Simulation summary

(Sc, Nb):HfO<sub>2</sub>, antipolar orthorhombic Pbca, Sc/(all cations) = 12.5%, Nb/(all cations) = 12.5% (zero stress, one Hf<sub>24</sub>Sc<sub>4</sub>Nb<sub>4</sub>O<sub>64</sub> special quasirandom structure (SQS)) was studied in DFT (LDA) (remark: not checked against measurements), where its E − E_Pca2_1 equals -17.5 meV per formula unit.
antipolar o-ZrO<sub>2</sub> (Pbca) with 6.25% B cation substitution compensated by 1.56% vacancies on the O sublattice (zero stress, one Zr<sub>30</sub>B<sub>2</sub>O<sub>63</sub> special quasirandom structure (SQS)) was studied in DFT (LDA) (remark: not checked against measurements), where its E − E_Pca2_1 equals -3.9 meV per formula unit.
La,Ga-codoped m-Hf<sub>0.5</sub>Zr<sub>0.5</sub>O<sub>2</sub> (P21/c), 6.25% La and 6.25% Ga per cation site, compensating V_O on 3.12% of O sites (zero stress, one Hf<sub>14</sub>Zr<sub>14</sub>La<sub>2</sub>Ga<sub>2</sub>O<sub>62</sub> special quasirandom structure (SQS)) was studied in HSE06 on r2SCAN+rVV10 geometries (remark: not checked against measurements), where its E − E_Pca2_1 equals -42.0 meV per formula unit.
non-polar orthorhombic (Pbcn) HfO<sub>2</sub> with W on 6.25% of the cation sites and charge-compensating vacancies on 3.12% of the cation sites (zero stress, one Hf<sub>29</sub>W<sub>2</sub>O<sub>64</sub> special quasirandom structure (SQS)) was studied in DFT-r2SCAN (remark: not checked against measurements), where its E − E_Pca2_1 equals 2.6 meV per formula unit.
antipolar orthorhombic (Pbca) Hf0.5Zr0.5O2 with Zn on 6.25% of the cation sites and compensating vacancies on 3.12% of the O sites (stress-free, one quasi-random Hf15Zr15Zn2O62 cell) was studied in DFT-r2SCAN (remark: not checked against measurements), where its E − E_Pca2_1 equals -6.7 meV per formula unit.
tetragonal (P42/nmc) HfO2 with V on 12.5% of the cation sites and compensating vacancies on 3.12% of the cation sites (stress-free, one quasi-random Hf27V4O64 cell) was studied in DFT-r2SCAN (remark: the same calculation in r2SCAN+rVV10 missed its lab check; the tetragonal cell is distorted, and is tetragonal only on average), where its E − E_Pca2_1 equals -15.3 meV per formula unit.
Within DFT-r2SCAN, antipolar Pbca Hf<sub>0.5</sub>Zr<sub>0.5</sub>O<sub>2</sub> co-doped with 3.12% Ta on the cation sublattice and 1.56% N on the anion sublattice (zero stress, one Zr<sub>16</sub>Hf<sub>15</sub>TaO<sub>63</sub>N special quasirandom structure (SQS)) (remark: not checked against measurements) is found to have an E − E_Pca2_1 of -10.9 meV per formula unit.
tetragonal (P42/nmc) ZrO2 with Al on 12.5% of the cation sites and Ta on 12.5% of the cation sites (stress-free, one quasi-random Zr24Al4Ta4O64 cell) was studied in HSE06 on r2SCAN+rVV10 geometries (remark: the same calculation in r2SCAN+rVV10 missed its lab check; the tetragonal cell is distorted, and is tetragonal only on average), where its E − E_Pca2_1 equals -17.8 meV per formula unit.
cation–anion co-doped tetragonal ZrO<sub>2</sub> (P42/nmc) with Ta on 12.5% of cation sites and N on 6.25% of anion sites (zero stress, one Zr<sub>28</sub>Ta<sub>4</sub>O<sub>60</sub>N<sub>4</sub> special quasirandom structure (SQS)) was studied in DFT (LDA) (remark: the same calculation in r2SCAN+rVV10 missed its lab check), where its E − E_Pca2_1 equals 32.5 meV per formula unit.
antipolar orthorhombic (Pbca) Hf0.5Zr0.5O2 with Er on 18.8% of the cation sites and compensating vacancies on 4.69% of the O sites (stress-free, one quasi-random Hf13Zr13Er6O61 cell) was studied in DFT-PBEsol (remark: not checked against measurements; the polar phase is strongly distorted; a more distorted form of the stress-free polar phase is lower; the antipolar phase is strongly distorted; a more distorted form of the stress-free antipolar phase is lower), where its E − E_Pca2_1 equals -18.0 meV per formula unit.
monoclinic Hf<sub>0.5</sub>Zr<sub>0.5</sub>O<sub>2</sub> (P21/c) missing 1.56% of its O atoms, with the resulting vacancies uncompensated (zero stress, one Hf<sub>16</sub>Zr<sub>16</sub>O<sub>63</sub> special quasirandom structure (SQS)) was studied in DFT-PBEsol (remark: not checked against measurements), where its E − E_Pca2_1 equals -50.1 meV per formula unit.
(Ca, Mo):HfO<sub>2</sub>, antipolar orthorhombic Pbca, Ca/(all cations) = 6.25%, Mo/(all cations) = 6.25% (zero stress, one Hf<sub>28</sub>Ca<sub>2</sub>Mo<sub>2</sub>O<sub>64</sub> special quasirandom structure (SQS)) was studied in DFT-PBEsol (remark: not checked against measurements), where its E − E_Pca2_1 equals -12.4 meV per formula unit.
Within DFT-r2SCAN, tetragonal (P42/nmc) HfO2 with In on 3.12% of the cation sites and Nb on 3.12% of the cation sites (stress-free, one quasi-random Hf30InNbO64 cell) (remark: the same calculation in r2SCAN+rVV10 missed its lab check) is found to have an E − E_Pca2_1 of 73.4 meV per formula unit.
Within HSE06 on r2SCAN+rVV10 geometries, m-phase ZrO<sub>2</sub> (P21/c) containing gadolinium at 6.25% and tantalum at 6.25% of all cations (zero stress, one Zr<sub>28</sub>Gd<sub>2</sub>Ta<sub>2</sub>O<sub>64</sub> special quasirandom structure (SQS)) (remark: not checked against measurements) is found to have an E − E_Pca2_1 of -52.5 meV per formula unit.
nitrogen-doped t-HfO<sub>2</sub> (P42/nmc), anion-site dopant fraction 3.12%, compensating oxygen-vacancy fraction 1.56% of O sites (fully relaxed Hf<sub>32</sub>O<sub>61</sub>N<sub>2</sub> supercell) was studied in r2SCAN+rVV10 (remark: this method missed its lab check; the tetragonal cell is distorted, and is tetragonal only on average), where its E − E_Pca2_1 equals 57.6 meV per formula unit.
antipolar orthorhombic ZrO<sub>2</sub> (space group Pbca) in which lanthanum and yttrium substitute for 6.25% and 6.25% of the cations, respectively, and 3.12% of the oxygen sites are left empty to compensate (zero stress, one Zr<sub>28</sub>La<sub>2</sub>Y<sub>2</sub>O<sub>62</sub> special quasirandom structure (SQS)) was studied in HSE06 on r2SCAN+rVV10 geometries (remark: not checked against measurements; the polar phase is strongly distorted), where its E − E_Pca2_1 equals 2.3 meV per formula unit.
beryllium-doped tetragonal ZrO<sub>2</sub> (space group P42/nmc) with Be on 6.25% of its cation sites and compensating vacancies on 3.12% of its O sites (zero stress, one Zr<sub>30</sub>Be<sub>2</sub>O<sub>62</sub> special quasirandom structure (SQS)) was studied in DFT-PBEsol (remark: the same calculation in r2SCAN+rVV10 missed its lab check), where its E − E_Pca2_1 equals -39.3 meV per formula unit.
m-phase HfO<sub>2</sub> (P21/c) containing aluminum at 12.5% and tantalum at 12.5% of all cations (zero stress, one Hf<sub>24</sub>Al<sub>4</sub>Ta<sub>4</sub>O<sub>64</sub> special quasirandom structure (SQS)) was studied in DFT-PBEsol (remark: not checked against measurements), where its E − E_Pca2_1 equals -69.3 meV per formula unit.
Ni-doped monoclinic ZrO<sub>2</sub> (P21/c) with Ni on 9.38% of cation sites and charge-compensating vacancies on 4.69% of O sites (zero stress, one Zr<sub>29</sub>Ni<sub>3</sub>O<sub>61</sub> special quasirandom structure (SQS)) was studied in DFT-PBEsol (remark: not checked against measurements), where its E − E_Pca2_1 equals -33.6 meV per formula unit.
Within HSE06 on r2SCAN+rVV10 geometries, antipolar o-HfO<sub>2</sub> (Pbca) with 6.25% Be cation substitution compensated by 3.12% vacancies on the O sublattice (zero stress, one Hf<sub>30</sub>Be<sub>2</sub>O<sub>62</sub> special quasirandom structure (SQS)) (remark: not checked against measurements) is found to have an E − E_Pca2_1 of 0.6 meV per formula unit.
Within r2SCAN+rVV10, monoclinic (P21/c) ZrO2 with La on 12.5% of the cation sites, Si on 6.25% of the cation sites and compensating vacancies on 3.12% of the O sites (stress-free, one quasi-random Zr26La4Si2O62 cell) (remark: not checked against measurements; the polar phase is strongly distorted) is found to have an E − E_Pca2_1 of 19.8 meV per formula unit.
antipolar o-HfO<sub>2</sub> (Pbca) with 3.12% Sr cation substitution compensated by 1.56% vacancies on the O sublattice (zero stress, one Hf<sub>31</sub>SrO<sub>63</sub> special quasirandom structure (SQS)) was studied in HSE06 on r2SCAN+rVV10 geometries (remark: not checked against measurements), where its E − E_Pca2_1 equals -14.7 meV per formula unit.
antipolar Pbca ZrO<sub>2</sub> co-doped with 6.25% Ga on the cation sublattice and 3.12% F on the anion sublattice (zero stress, one Zr<sub>30</sub>Ga<sub>2</sub>O<sub>62</sub>F<sub>2</sub> special quasirandom structure (SQS)) was studied in DFT (LDA) (remark: not checked against measurements), where its E − E_Pca2_1 equals 0.6 meV per formula unit.
Within HSE06 on r2SCAN+rVV10 geometries, calcium-doped tetragonal Hf<sub>0.5</sub>Zr<sub>0.5</sub>O<sub>2</sub> (space group P42/nmc) with Ca on 9.38% of its cation sites and compensating vacancies on 4.69% of its O sites (zero stress, one Zr<sub>15</sub>Hf<sub>14</sub>Ca<sub>3</sub>O<sub>61</sub> special quasirandom structure (SQS)) (remark: the same calculation in r2SCAN+rVV10 missed its lab check; a more distorted form of the stress-free polar phase is lower; the tetragonal cell is distorted, and is tetragonal only on average; nearer to cubic than to tetragonal) is found to have an E − E_Pca2_1 of -77.9 meV per formula unit.